Calculated properties

Task: estimate the HISS result for Te on O's site in monoclinic ZrO2 (space group P21/c) (on the O site with 4 Zr neighbours at a mean 2.21 Å, net spin 0 μB at charge +4 and 1 μB at charge +3) (remark: it has rearranged away from the named sites; one charge is never the lowest (negative U); an unsure charge correction).
Answer: mass-weighted atomic displacement between the relaxed +4 and +3 charge states 3.65 amu^½ Å and max. atomic displacement, +4/+3 0.26 Å